DFT results

InGaZnO₄ (R3m) doped with zirconium to 7.7×10²⁰ atoms/cm³ (6.25% of the gallium sites), crystal with separate Ga and Zn layers, neutral dopants in a periodic supercell, undoped r2SCAN lattice parameters, without SOC by LAK on r2SCAN geometries (remark: not checked against measurements) -> change in VBM energy due to doping, with the host atom cores as reference -0.026 eV, remaining spectral weight at the top of the valence band 96 %, Zr contribution to the valence band maximum 0.1 %, host-core-aligned shift of the conduction band minimum (CBM) with doping 0.043 eV, spectral weight retained by the conduction band edge 98 %, Zr character at the bottom of the conduction band 0.5 %
4.5×10²⁰ cm⁻³ N-doped SiC (polytype 3C, F-43m, Si-site dopant fraction 0.926%), regular array of uncharged dopant atoms, r2SCAN-optimized cell of the undoped host, site point group 3m, spin-orbit effects omitted by r²SCAN (remark: not checked against measurements) -> change in VBM energy due to doping, with the host atom cores as reference 0.000 eV, remaining spectral weight at the top of the valence band 86 %, N contribution to the valence band maximum 0.8 %, spin splitting at the top of the valence band (E_minority − E_majority) -0.064 eV, host-core-aligned shift of the conduction band minimum (CBM) with doping 0.037 eV, spectral weight retained by the conduction band edge 96 %
InGaZnO₄ (space group R3m) doped with 1.4×10²¹ cm⁻³ Al on 11.1% of the In sites, crystal with separate Ga and Zn layers, neutral dopants in a periodic supercell, undoped r2SCAN lattice parameters, without SOC by HSE06 on r2SCAN geometries (remark: not checked against measurements) -> change in VBM energy due to doping, with the host atom cores as reference 0.025 eV, remaining spectral weight at the top of the valence band 97 %, Al contribution to the valence band maximum 0.0 %, host-core-aligned shift of the conduction band minimum (CBM) with doping 0.020 eV, spectral weight retained by the conduction band edge 100 %, Al character at the bottom of the conduction band 1.2 %
InGaZnO₄ (space group R3m) doped with 3.1×10²¹ cm⁻³ B on 25% of the In sites, ordered uncharged dopants of point symmetry m, crystal with separate gallium and zinc layers, r2SCAN-optimized lattice of the undoped material, spin-orbit effects ignored by HSE06 on r2SCAN geometries (remark: not checked against measurements; the host is distorted throughout the cell) -> change in VBM energy due to doping, with the host atom cores as reference 0.032 eV, remaining spectral weight at the top of the valence band 77 %, B contribution to the valence band maximum 0.1 %, host-core-aligned shift of the conduction band minimum (CBM) with doping 0.211 eV, spectral weight retained by the conduction band edge 90 %, B character at the bottom of the conduction band 0.9 %
4H-SiC:Ga (P63mc, 0.781% of Si sites, [Ga] = 3.8×10²⁰ cm⁻³), uncharged dopants in a regular array, each on a hexagonal site next to 4 carbon atoms, r2SCAN lattice as before doping, 3m symmetry at the dopant, SOC ignored by TASK on r2SCAN geometries (remark: not checked against measurements; another form is close in energy, and other methods may prefer it) -> change in VBM energy due to doping, with the host atom cores as reference 0.086 eV, remaining spectral weight at the top of the valence band 74 %, Ga contribution to the valence band maximum 3.4 %, host-core-aligned shift of the conduction band minimum (CBM) with doping 0.024 eV, spectral weight retained by the conduction band edge 99 %, Ga character at the bottom of the conduction band 0.3 %
Si (Fd-3m) doped with 1.56 at.% substitutional Al (7.7×10²⁰ cm⁻³), regularly spaced neutral dopants, constrained to the pristine r2SCAN cell, no SO coupling by TASK on r2SCAN geometries (remark: not checked against measurements) -> change in VBM energy due to doping, with the host atom cores as reference 0.131 eV, remaining spectral weight at the top of the valence band 94 %, Al contribution to the valence band maximum 3.0 %, host-core-aligned shift of the conduction band minimum (CBM) with doping 0.059 eV, spectral weight retained by the conduction band edge 99 %, Al character at the bottom of the conduction band 0.9 %
La-substituted In₂O₃ (Ia-3, 3.12% of In atoms replaced, dopant density 9.5×10²⁰ cm⁻³), uncharged dopants in a regular array, each next to 6 oxygen atoms, r2SCAN lattice as before doping, point symmetry 2 at the dopant, SOC ignored by LAK on r2SCAN geometries (remark: not checked against measurements; another form is close in energy, and other methods may prefer it) -> change in VBM energy due to doping, with the host atom cores as reference -0.021 eV, remaining spectral weight at the top of the valence band 96 %, La contribution to the valence band maximum 1.6 %, host-core-aligned shift of the conduction band minimum (CBM) with doping 0.115 eV, spectral weight retained by the conduction band edge 94 %, La character at the bottom of the conduction band 0.3 %
As-doped 3C-SiC (F-43m) with 3.7% of the Si sites substituted (1.8×10²¹ cm⁻³), regularly spaced neutral dopants, constrained to the pristine r2SCAN cell, no SO coupling by TASK on r2SCAN geometries (remark: not checked against measurements) -> change in VBM energy due to doping, with the host atom cores as reference -0.063 eV, remaining spectral weight at the top of the valence band 99 %, As contribution to the valence band maximum 0.6 %, host-core-aligned shift of the conduction band minimum (CBM) with doping -0.110 eV, spectral weight retained by the conduction band edge 100 %, As character at the bottom of the conduction band 4.8 %
heavily Sb-doped ZnO (P6₃mc) at a doping level of 8.8×10²⁰ cm⁻³ (2.08% of Zn replaced), regular array of uncharged dopant atoms, r2SCAN-optimized cell of the undoped host, site point group 3m, spin-orbit effects omitted by LAK on r2SCAN geometries (remark: not checked against measurements; another form is close in energy, and other methods may prefer it) -> change in VBM energy due to doping, with the host atom cores as reference 0.025 eV, remaining spectral weight at the top of the valence band 84 %, Sb contribution to the valence band maximum 0.0 %, host-core-aligned shift of the conduction band minimum (CBM) with doping 0.314 eV, spectral weight retained by the conduction band edge 75 %, Sb character at the bottom of the conduction band 8.5 %
Bi-doped GaAs (F-43m, 6.9×10²⁰ cm⁻³, 3.12% of As sites substituted), regularly spaced neutral dopants, constrained to the pristine r2SCAN cell, no SO coupling by TASK on r2SCAN geometries (remark: not checked against measurements) -> change in VBM energy due to doping, with the host atom cores as reference 0.093 eV, remaining spectral weight at the top of the valence band 94 %, Bi contribution to the valence band maximum 7.1 %, host-core-aligned shift of the conduction band minimum (CBM) with doping 0.001 eV, spectral weight retained by the conduction band edge 94 %, Bi character at the bottom of the conduction band 0.5 %
3C-SiC (F-43m) with As on 1.56% of the C sites (7.6×10²⁰ cm⁻³), periodic array of neutral dopants, at the undoped r2SCAN lattice, no spin-orbit coupling by r²SCAN (remark: not checked against measurements) -> change in VBM energy due to doping, with the host atom cores as reference 0.024 eV, remaining spectral weight at the top of the valence band 94 %, As contribution to the valence band maximum 4.3 %, host-core-aligned shift of the conduction band minimum (CBM) with doping -0.062 eV, spectral weight retained by the conduction band edge 99 %, As character at the bottom of the conduction band 1.3 %
tetragonal SnO₂ (P42/mnm) with 6.25% of the Sn atoms replaced by Hf (1.7×10²¹ cm⁻³), regularly spaced neutral dopants, constrained to the pristine r2SCAN cell, no SO coupling by HSE06 on r2SCAN geometries (remark: not checked against measurements) -> change in VBM energy due to doping, with the host atom cores as reference 0.011 eV, remaining spectral weight at the top of the valence band 100 %, Hf contribution to the valence band maximum 0.0 %, host-core-aligned shift of the conduction band minimum (CBM) with doping 0.244 eV, spectral weight retained by the conduction band edge 95 %, Hf character at the bottom of the conduction band 1.2 %
N-doped 3C-SiC (F-43m) with 3.12% of the C sites substituted (1.5×10²¹ cm⁻³), regularly spaced neutral dopants, constrained to the pristine r2SCAN cell, no SO coupling by r²SCAN (remark: not checked against measurements) -> change in VBM energy due to doping, with the host atom cores as reference -0.076 eV, remaining spectral weight at the top of the valence band 98 %, N contribution to the valence band maximum 1.1 %, host-core-aligned shift of the conduction band minimum (CBM) with doping -0.066 eV, spectral weight retained by the conduction band edge 99 %, N character at the bottom of the conduction band 1.3 %
Sb-doped 3C-SiC (F-43m) with 3.12% of the Si sites substituted (1.5×10²¹ cm⁻³), regularly spaced neutral dopants, constrained to the pristine r2SCAN cell, no SO coupling by TASK on r2SCAN geometries (remark: not checked against measurements) -> change in VBM energy due to doping, with the host atom cores as reference -0.065 eV, remaining spectral weight at the top of the valence band 99 %, Sb contribution to the valence band maximum 1.5 %, host-core-aligned shift of the conduction band minimum (CBM) with doping -0.115 eV, spectral weight retained by the conduction band edge 99 %, Sb character at the bottom of the conduction band 8.1 %
7.6×10²⁰ cm⁻³ P-doped SiC (polytype 3C, F-43m, C-site dopant fraction 1.56%), regularly spaced neutral dopants, constrained to the pristine r2SCAN cell, no SO coupling by LAK on r2SCAN geometries (remark: not checked against measurements) -> change in VBM energy due to doping, with the host atom cores as reference -0.007 eV, remaining spectral weight at the top of the valence band 99 %, P contribution to the valence band maximum 2.0 %, host-core-aligned shift of the conduction band minimum (CBM) with doping -0.088 eV, spectral weight retained by the conduction band edge 99 %, P character at the bottom of the conduction band 1.8 %
1.0×10²¹ cm⁻³ Al-doped SiC (polytype 4H, P63mc, Si-site dopant fraction 2.08%), uncharged dopants in a regular array, each on a hexagonal site next to 4 carbon atoms, r2SCAN lattice as before doping, 3m symmetry at the dopant, SOC ignored by LAK on r2SCAN geometries (remark: not checked against measurements; another form is close in energy, and other methods may prefer it) -> change in VBM energy due to doping, with the host atom cores as reference 0.068 eV, remaining spectral weight at the top of the valence band 95 %, Al contribution to the valence band maximum 1.4 %, host-core-aligned shift of the conduction band minimum (CBM) with doping 0.057 eV, spectral weight retained by the conduction band edge 99 %, Al character at the bottom of the conduction band 0.6 %